rhombohedral In3Rh2Ti2 (R-3m) was studied in r²SCAN, where its L* equals 74, its a* value equals 3, its CIELAB b* equals -1 and its CIELAB chroma C* equals 3.

cubic BaBi12Ir4 (Im-3) was studied in r2SCAN+rVV10, where its L* equals 81, its a* value equals -1, its CIELAB b* equals 0.00 and its CIELAB chroma C* equals 1.

Within r²SCAN, monoclinic GaP2S3Y6 (C2/m) is found to have a L* of 59, an a* value of 6, a CIELAB b* of 1 and a CIELAB chroma C* of 6.

tetragonal Al2Au2Sn (I4/mmm) was studied in r²SCAN, where its L* equals 90, its a* value equals -2, its CIELAB b* equals 3 and its CIELAB chroma C* equals 4.

cubic FeGaIrTa (F-43m) was studied in r²SCAN, where its L* equals 74, its a* value equals -1, its CIELAB b* equals 1 and its CIELAB chroma C* equals 1.

VMoRu2 (P4/mmm) was studied in r²SCAN, where its L* equals 84, its a* value equals 1, its CIELAB b* equals 0.00 and its CIELAB chroma C* equals 1.

orthorhombic AlCoFe2 (Immm) was studied in r²SCAN, where its L* equals 76, its a* value equals 0.00, its CIELAB b* equals 0.00 and its CIELAB chroma C* equals 0.00.

Within r²SCAN, Ag2Zn5 (R-3m) is found to have a L* of 88, an a* value of 3, a CIELAB b* of -2 and a CIELAB chroma C* of 3.

tetragonal Cu2HfNbSn4 (P4mm) was studied in r²SCAN, where its L* equals 80, its a* value equals -1, its CIELAB b* equals 3 and its CIELAB chroma C* equals 3.

Within r²SCAN, tetragonal C2CaCo2 (I4/mmm) is found to have a L* of 75, an a* value of -2, a CIELAB b* of 5 and a CIELAB chroma C* of 6.

Within r²SCAN, SrPdCu2 (Pmmn) is found to have a L* of 76, an a* value of 3, a CIELAB b* of 2 and a CIELAB chroma C* of 3.

Within r²SCAN, tetragonal Cu4Ga3La2Si (P-4m2) is found to have a L* of 78, an a* value of 0.00, a CIELAB b* of 2 and a CIELAB chroma C* of 2.

Within r²SCAN, Y3RhIn2Al3 (P-62m) is found to have a L* of 76, an a* value of 3, a CIELAB b* of 5 and a CIELAB chroma C* of 6.

tetragonal LaRu2Si2 (I4/mmm) was studied in r²SCAN, where its L* equals 74, its a* value equals -2, its CIELAB b* equals 10 and its CIELAB chroma C* equals 10.

Within r²SCAN, tetragonal PtRhZr6 (I4/mmm) is found to have a L* of 84, an a* value of 1, a CIELAB b* of 8 and a CIELAB chroma C* of 8.

tetragonal Ca2Cu4Ga3Ge (P-4m2) was studied in r²SCAN, where its L* equals 88, its a* value equals 0.00, its CIELAB b* equals 9 and its CIELAB chroma C* equals 9.